Relaxed structures from a DFT study of As on Si's site at the Si core of the 90° Shockley partial in SiC (F-43m)

They can include metastable forms and reference structures, such as a clean host or a free molecule. Learned potentials proposed many of the starting structures, and made any amorphous part.

The defect in the dipole's cell (AsC288Si287, charge +2, net moment 1 μB), relaxed in r2SCAN:
576
Lattice="15.0888 -15.1411 0.0158 16.9147 15.1411 -0.0209 0 0 12.3218" pbc="T T T"
Si 17.453 -12.283 0.013
C 12.055 -10.417 0.011
Si 13.835 -9.781 0.01
C 8.443 -7.884 0.017
Si 15.608 -7.256 0.005
C 15.644 -5.364 0.003
C 20.927 -5.379 0.005
Si 22.7 -4.783 0.021
Si 6.599 -4.703 0.012
C 22.753 -2.9 0.023
C 27.847 -2.917 0.007
C 6.526 -2.806 0.007
Si 2.874 -2.199 0.013
C 2.621 -0.309 0.034
C 14.293 -0.316 0
Si 0.809 0.322 0.005
Si 6.033 0.364 0.019
C 16.277 2.212 -0.004
C 27.269 2.157 0.005
C 11.065 2.376 -0.005
Si 18.084 2.845 -0.007
Si 29.044 2.827 -0.006
Si 12.844 2.908 -0.001
C 18.153 4.734 -0.001
C 23.549 4.681 0.028
C 12.863 4.764 0.004
Si 25.352 5.326 0.005
Si 14.633 5.382 0.001
Si 19.952 5.354 0.004
C 9.339 7.245 -0.003
C 14.636 7.255 0.005
C 19.967 7.253 0.002
Si 11.105 7.857 0.019
Si 16.402 7.889 -0.001
Si 21.756 7.884 0.007
C 11.082 9.716 0.047
C 16.364 9.774 -0.004
C 21.732 9.788 -0.003
Si 12.829 10.357 0.005
Si 18.128 10.408 -0.007
C 18.033 12.298 -0.014
Si 14.472 12.907 -0.017
As 10.851 0.482 0.121
Si 23.545 2.754 0.065
Si 24.524 -2.323 0.17
C 25.058 -0.5 0.606
Si 8.708 0.512 1.22
C 26.592 -0.494 1.316
C 13.054 -12.936 1.547
C 14.738 -10.407 1.549
C 20.03 -10.366 1.532
Si 16.503 -9.771 1.548
C 11.131 -7.889 1.547
C 16.491 -7.884 1.545
C 21.775 -7.879 1.538
Si 12.93 -7.26 1.547
Si 23.545 -7.287 1.55
Si 18.26 -7.249 1.544
C 12.967 -5.354 1.546
C 18.292 -5.368 1.542
C 7.551 -5.3 1.547
Si 20.067 -4.751 1.544
Si 9.366 -4.676 1.509
Si 14.774 -4.735 1.544
C 20.149 -2.868 1.538
C 14.878 -2.838 1.544
C 9.41 -2.735 1.452
Si 11.332 -2.185 1.528
Si 16.7 -2.206 1.537
C 22.171 -0.381 1.488
C 16.935 -0.318 1.523
Si 18.765 0.312 1.496
Si 30.175 0.311 1.513
C 3.26 2.229 1.535
C 13.645 2.22 1.539
C 18.959 2.2 1.527
C 8.45 2.319 1.466
Si 20.797 2.804 1.532
Si 4.975 2.91 1.518
Si 15.433 2.855 1.538
Si 10.195 2.971 1.544
C 15.494 4.737 1.541
C 20.846 4.709 1.542
C 26.244 4.664 1.539
C 10.216 4.802 1.537
Si 6.691 5.41 1.508
Si 11.992 5.389 1.545
Si 17.278 5.37 1.54
C 17.291 7.259 1.54
C 22.668 7.251 1.549
Si 13.75 7.877 1.546
Si 19.072 7.89 1.54
C 13.715 9.75 1.548
C 19.043 9.787 1.536
Si 15.464 10.396 1.536
Si 20.821 10.427 1.536
C 15.374 12.28 1.524
Si 17.111 12.929 1.525
C 16.894 14.821 1.521
Si 14.813 -12.296 1.551
Si 11.131 -9.809 1.552
Si 7.544 -7.239 1.559
C 23.543 -5.443 1.558
Si 25.293 -4.835 1.625
C 3.828 -2.814 1.557
Si 21.925 -2.271 1.552
Si 26.967 -2.329 1.555
Si 5.608 -2.151 1.569
C 5.339 -0.259 1.617
C 11.762 -0.306 1.603
Si 3.473 0.346 1.567
Si 13.521 0.336 1.554
Si 26.27 2.724 1.552
Si 22.655 5.326 1.567
C 11.989 7.245 1.555
C 25.264 -2.994 1.715
C 24.384 2.107 1.656
Si 23.921 0.232 1.868
C 9.095 -0.275 2.892
Si 8.592 -2.124 3.026
C 29.281 -0.337 3.012
Si 21.342 0.269 3.018
Si 27.402 0.264 2.963
Si 7.568 2.962 3.023
C 7.579 4.805 3.042
C 15.717 -12.927 3.091
Si 17.461 -12.283 3.094
C 12.051 -10.424 3.089
C 17.395 -10.402 3.088
Si 13.833 -9.785 3.088
Si 19.145 -9.756 3.082
C 8.442 -7.886 3.096
C 13.823 -7.888 3.086
C 19.131 -7.886 3.083
Si 15.607 -7.258 3.085
Si 20.894 -7.27 3.08
Si 10.237 -7.24 3.084
C 15.645 -5.366 3.083
C 20.904 -5.415 3.084
C 10.258 -5.306 3.071
Si 22.67 -4.843 3.091
Si 12.082 -4.716 3.085
Si 17.433 -4.736 3.082
Si 6.652 -4.648 3.094
C 22.676 -3.018 3.088
C 27.85 -2.903 3.102
C 12.166 -2.807 3.094
C 17.534 -2.847 3.078
C 6.651 -2.67 3.092
Si 2.869 -2.2 3.091
Si 14.03 -2.199 3.088
Si 19.328 -2.223 3.076
C 2.636 -0.307 3.095
C 14.293 -0.312 3.104
C 19.545 -0.335 3.055
Si 0.823 0.324 3.075
Si 16.112 0.325 3.082
Si 10.863 0.362 3.101
C 11.014 2.242 3.059
C 16.282 2.212 3.076
C 21.658 2.156 3.095
C 27.244 2.162 3.065
C 5.823 2.352 3.07
Si 18.091 2.843 3.072
Si 29.032 2.817 3.061
Si 12.795 2.864 3.075
C 12.845 4.737 3.082
C 18.158 4.735 3.077
C 23.546 4.68 3.129
Si 25.352 5.323 3.087
Si 9.339 5.412 3.075
Si 14.622 5.368 3.081
Si 19.958 5.358 3.082
C 14.629 7.245 3.084
C 9.338 7.256 3.082
C 19.977 7.264 3.08
Si 11.108 7.853 3.101
Si 16.398 7.884 3.08
Si 21.772 7.901 3.085
C 11.092 9.701 3.129
C 16.362 9.771 3.077
C 21.765 9.829 3.076
Si 12.829 10.36 3.094
Si 18.126 10.406 3.074
C 18.03 12.296 3.066
Si 14.467 12.916 3.056
Si 6.003 0.505 3.212
Si 23.534 2.755 3.185
Si 24.358 -2.347 3.267
C 23.844 -0.513 3.731
Si 8.107 0.525 4.248
C 22.304 -0.502 4.404
C 26.735 -0.381 4.548
C 13.04 -12.939 4.623
Si 14.807 -12.301 4.629
C 14.735 -10.41 4.629
C 20.03 -10.361 4.631
Si 11.149 -9.786 4.63
Si 16.501 -9.774 4.628
C 11.14 -7.875 4.623
C 16.488 -7.888 4.626
C 21.778 -7.878 4.621
Si 12.935 -7.254 4.625
Si 18.257 -7.253 4.622
Si 23.546 -7.277 4.638
Si 7.544 -7.24 4.637
C 12.971 -5.353 4.621
C 18.287 -5.375 4.623
C 23.545 -5.427 4.644
C 7.551 -5.303 4.633
Si 20.061 -4.765 4.622
Si 9.364 -4.677 4.623
Si 14.777 -4.735 4.623
C 20.135 -2.892 4.619
C 3.815 -2.829 4.625
C 14.883 -2.842 4.622
C 9.405 -2.738 4.619
Si 21.908 -2.328 4.61
Si 26.961 -2.272 4.632
Si 5.582 -2.154 4.631
Si 11.295 -2.174 4.647
Si 16.701 -2.207 4.619
C 16.933 -0.319 4.619
Si 13.456 0.345 4.638
Si 18.744 0.316 4.601
Si 30.153 0.308 4.571
C 3.257 2.23 4.624
C 13.631 2.222 4.619
C 18.946 2.205 4.616
C 8.436 2.325 4.551
Si 20.777 2.819 4.62
Si 26.34 2.804 4.637
Si 4.973 2.918 4.621
Si 10.186 2.917 4.592
Si 15.428 2.852 4.615
C 15.491 4.735 4.62
C 20.839 4.72 4.627
C 26.279 4.71 4.622
C 10.214 4.771 4.607
Si 22.648 5.338 4.649
Si 6.694 5.409 4.595
Si 11.984 5.378 4.623
Si 17.277 5.367 4.618
C 11.987 7.237 4.637
C 17.29 7.256 4.619
C 22.665 7.258 4.63
Si 13.749 7.87 4.626
Si 19.072 7.886 4.62
C 13.718 9.742 4.627
C 19.04 9.781 4.614
Si 15.464 10.397 4.616
Si 20.817 10.419 4.614
C 15.372 12.286 4.603
Si 17.112 12.931 4.603
C 16.893 14.823 4.586
Si 25.302 -4.824 4.683
C 25.279 -2.974 4.739
C 5.192 -0.284 4.693
C 11.574 -0.279 4.68
Si 3.423 0.341 4.653
C 24.558 2.141 4.741
Si 24.989 0.258 4.954
C 7.884 -0.283 5.984
Si 21.515 0.26 6.047
Si 8.335 -2.159 6.102
C 19.632 -0.338 6.101
C 29.363 -0.34 6.127
Si 27.568 0.262 6.081
C 21.689 2.157 6.137
C 5.874 2.263 6.149
Si 7.581 2.947 6.102
C 7.579 4.793 6.13
Si 9.342 5.395 6.147
C 18.035 12.299 6.147
Si 14.472 12.907 6.144
C 15.711 -12.927 6.171
Si 17.455 -12.281 6.174
C 12.054 -10.416 6.171
C 17.395 -10.397 6.169
Si 13.835 -9.781 6.171
Si 19.144 -9.738 6.164
C 8.443 -7.884 6.178
C 13.823 -7.884 6.167
C 19.137 -7.868 6.163
Si 15.608 -7.256 6.166
Si 20.905 -7.25 6.162
Si 10.241 -7.249 6.165
C 15.645 -5.364 6.165
C 20.928 -5.38 6.166
C 10.271 -5.331 6.152
Si 22.701 -4.783 6.182
Si 6.603 -4.7 6.172
Si 12.09 -4.725 6.161
Si 17.433 -4.735 6.163
C 22.754 -2.9 6.184
C 27.847 -2.917 6.168
C 6.536 -2.798 6.168
C 12.19 -2.826 6.16
C 17.538 -2.845 6.159
Si 2.877 -2.198 6.173
Si 14.034 -2.205 6.161
Si 19.339 -2.221 6.151
C 2.624 -0.308 6.194
C 14.281 -0.316 6.161
Si 0.81 0.322 6.165
Si 16.096 0.325 6.15
Si 6.047 0.383 6.192
Si 10.956 0.507 6.248
C 16.273 2.211 6.157
C 27.269 2.157 6.166
C 11.049 2.335 6.151
Si 18.082 2.845 6.154
Si 23.545 2.754 6.226
Si 29.044 2.827 6.155
Si 12.825 2.902 6.157
C 18.152 4.734 6.16
C 23.549 4.681 6.189
C 12.859 4.76 6.164
Si 25.352 5.326 6.166
Si 14.63 5.38 6.162
Si 19.952 5.355 6.165
C 9.34 7.243 6.158
C 14.634 7.254 6.166
C 19.968 7.254 6.163
Si 11.105 7.856 6.179
Si 16.402 7.888 6.16
Si 21.757 7.885 6.168
C 11.082 9.715 6.207
C 16.365 9.774 6.157
C 21.735 9.792 6.158
Si 12.829 10.357 6.166
Si 18.129 10.408 6.154
Si 24.524 -2.323 6.331
C 25.058 -0.5 6.767
Si 8.742 0.521 7.406
C 26.592 -0.494 7.477
C 9.408 -2.74 7.617
C 22.171 -0.382 7.649
C 8.439 2.321 7.636
C 13.054 -12.936 7.708
Si 14.813 -12.296 7.712
C 14.738 -10.407 7.71
C 20.03 -10.364 7.693
Si 11.131 -9.809 7.713
Si 16.504 -9.771 7.709
C 11.13 -7.889 7.708
C 16.491 -7.885 7.706
C 21.776 -7.88 7.699
Si 12.93 -7.26 7.708
Si 23.545 -7.288 7.71
Si 7.544 -7.239 7.72
Si 18.26 -7.249 7.705
C 12.966 -5.354 7.706
C 18.292 -5.369 7.703
C 23.543 -5.444 7.719
C 7.55 -5.3 7.709
Si 20.068 -4.752 7.705
Si 9.365 -4.677 7.672
Si 14.774 -4.735 7.705
C 20.149 -2.869 7.699
C 3.831 -2.812 7.718
C 14.877 -2.839 7.705
Si 21.926 -2.271 7.713
Si 26.967 -2.329 7.715
Si 11.319 -2.175 7.681
Si 16.699 -2.207 7.697
Si 5.612 -2.149 7.73
C 11.702 -0.298 7.733
C 16.932 -0.319 7.683
Si 3.474 0.348 7.726
Si 13.494 0.342 7.705
Si 18.764 0.312 7.656
Si 30.174 0.311 7.672
C 3.261 2.23 7.696
C 13.637 2.222 7.698
C 18.958 2.199 7.687
Si 26.27 2.724 7.713
Si 20.797 2.804 7.693
Si 4.975 2.913 7.682
Si 15.428 2.855 7.698
Si 10.196 2.953 7.693
C 15.492 4.737 7.701
C 20.846 4.709 7.703
C 26.244 4.664 7.7
C 10.216 4.792 7.699
Si 22.655 5.326 7.728
Si 6.692 5.41 7.67
Si 11.988 5.385 7.705
Si 17.277 5.37 7.7
C 11.988 7.242 7.716
C 17.291 7.259 7.701
C 22.667 7.251 7.71
Si 13.749 7.875 7.707
Si 19.073 7.891 7.701
C 13.715 9.749 7.709
C 19.043 9.788 7.697
Si 15.464 10.395 7.697
Si 20.822 10.428 7.697
C 15.373 12.28 7.685
Si 17.111 12.929 7.685
C 16.892 14.821 7.68
Si 25.293 -4.836 7.785
C 5.349 -0.257 7.776
C 24.384 2.106 7.817
C 25.264 -2.995 7.876
Si 23.921 0.232 8.029
C 9.092 -0.281 9.087
Si 27.402 0.264 9.124
C 12.051 -10.424 9.25
C 17.395 -10.401 9.249
Si 13.833 -9.785 9.249
Si 19.145 -9.755 9.243
C 13.823 -7.888 9.247
C 19.131 -7.887 9.244
Si 15.607 -7.258 9.246
Si 20.893 -7.269 9.241
Si 10.236 -7.241 9.246
C 15.645 -5.367 9.244
C 20.904 -5.415 9.245
C 10.257 -5.307 9.233
Si 12.081 -4.716 9.244
Si 17.433 -4.736 9.242
C 22.676 -3.019 9.249
C 12.161 -2.806 9.248
C 17.534 -2.848 9.239
Si 14.025 -2.201 9.245
Si 19.328 -2.223 9.236
Si 8.59 -2.123 9.19
C 2.629 -0.308 9.249
C 19.544 -0.335 9.215
C 29.281 -0.337 9.172
Si 0.821 0.323 9.232
Si 16.107 0.326 9.236
Si 21.342 0.269 9.178
Si 10.851 0.36 9.245
C 11.012 2.239 9.225
C 16.28 2.212 9.235
C 27.244 2.162 9.226
C 5.82 2.353 9.233
Si 18.089 2.843 9.231
Si 29.032 2.817 9.222
Si 12.793 2.863 9.237
Si 7.566 2.964 9.189
C 12.844 4.736 9.243
C 18.157 4.735 9.238
C 7.578 4.807 9.206
Si 25.352 5.323 9.248
Si 9.339 5.41 9.233
Si 14.621 5.367 9.242
Si 19.958 5.357 9.242
C 14.629 7.245 9.245
C 9.338 7.255 9.242
C 19.977 7.264 9.241
Si 16.398 7.884 9.241
Si 21.772 7.901 9.246
C 16.361 9.77 9.237
C 21.764 9.828 9.237
Si 18.125 10.406 9.235
C 18.029 12.295 9.226
Si 14.467 12.916 9.217
C 15.716 -12.927 9.251
Si 17.46 -12.283 9.255
C 8.442 -7.887 9.257
Si 22.67 -4.843 9.252
Si 6.651 -4.648 9.256
C 27.85 -2.903 9.263
C 6.65 -2.67 9.255
Si 2.868 -2.2 9.25
C 14.276 -0.312 9.256
C 21.657 2.156 9.256
Si 23.534 2.755 9.346
C 23.546 4.68 9.289
Si 11.108 7.852 9.262
C 11.092 9.7 9.29
Si 12.828 10.36 9.255
Si 24.358 -2.347 9.428
Si 5.999 0.507 9.377
C 23.844 -0.513 9.892
Si 8.094 0.52 10.43
C 22.304 -0.502 10.564
C 26.735 -0.381 10.709
Si 30.153 0.308 10.732
C 8.435 2.325 10.716
Si 10.18 2.926 10.745
C 16.893 14.823 10.746
C 13.039 -12.94 10.784
Si 14.806 -12.301 10.79
C 14.734 -10.41 10.79
C 20.028 -10.361 10.793
Si 11.149 -9.786 10.791
Si 16.501 -9.774 10.789
C 11.14 -7.876 10.785
C 16.488 -7.887 10.787
C 21.777 -7.877 10.782
Si 12.935 -7.254 10.785
Si 18.257 -7.253 10.784
Si 23.546 -7.277 10.798
Si 7.543 -7.24 10.798
C 12.971 -5.353 10.781
C 18.287 -5.375 10.784
C 23.545 -5.427 10.805
C 7.55 -5.304 10.795
Si 20.061 -4.765 10.783
Si 25.302 -4.824 10.844
Si 9.362 -4.679 10.786
Si 14.776 -4.734 10.782
C 20.135 -2.892 10.78
C 3.81 -2.833 10.785
C 14.882 -2.841 10.78
C 9.402 -2.737 10.785
Si 21.908 -2.328 10.771
Si 26.961 -2.272 10.793
Si 5.574 -2.153 10.79
Si 11.293 -2.189 10.805
Si 16.7 -2.206 10.778
C 5.167 -0.285 10.844
C 11.607 -0.291 10.818
C 16.93 -0.319 10.775
Si 3.414 0.337 10.808
Si 13.467 0.346 10.801
Si 18.743 0.316 10.759
C 3.253 2.229 10.785
C 13.634 2.221 10.78
C 18.946 2.205 10.775
Si 20.777 2.819 10.78
Si 26.34 2.804 10.798
Si 4.97 2.916 10.785
Si 15.431 2.852 10.776
C 15.492 4.735 10.781
C 20.839 4.719 10.787
C 26.279 4.709 10.783
C 10.215 4.775 10.77
Si 22.648 5.337 10.81
Si 6.692 5.41 10.757
Si 11.986 5.379 10.785
Si 17.278 5.367 10.779
C 11.987 7.237 10.798
C 17.289 7.255 10.78
C 22.664 7.257 10.791
Si 13.75 7.871 10.787
Si 19.071 7.885 10.781
C 13.717 9.742 10.788
C 19.038 9.779 10.775
Si 15.464 10.397 10.776
Si 20.815 10.417 10.776
C 15.372 12.286 10.763
Si 17.111 12.931 10.763
C 25.279 -2.974 10.9
C 24.558 2.141 10.902
Si 24.989 0.258 11.115
C 7.824 -0.282 12.139
Si 21.515 0.26 12.207
Si 27.568 0.262 12.243
C 15.709 -12.927 12.333
C 17.394 -10.397 12.33
Si 19.143 -9.739 12.325
C 13.823 -7.884 12.328
C 19.136 -7.868 12.325
Si 10.241 -7.25 12.326
Si 20.904 -7.249 12.323
C 10.272 -5.332 12.313
Si 12.091 -4.728 12.322
Si 17.433 -4.735 12.323
C 12.192 -2.826 12.32
C 17.537 -2.844 12.319
Si 8.315 -2.154 12.26
Si 14.038 -2.204 12.321
Si 19.338 -2.22 12.312
C 19.63 -0.338 12.26
C 29.364 -0.34 12.288
Si 16.101 0.325 12.31
C 21.689 2.157 12.297
C 5.872 2.257 12.309
Si 7.576 2.947 12.261
C 7.577 4.794 12.291
Si 9.339 5.399 12.308
